| compound | symmetry | theory | volume per atom [Å^3/atom] |
|---|---|---|---|
| cubic NaCs2AsF6 | Fm-3m, no. 225 | HSE06 | 17.9 |